According to SevenNet-l3i5 (machine-learned potential), rhombohedral NaSnS<sub>2</sub> (R-3m, No. 166) has a volume of 23 Å³ per atom.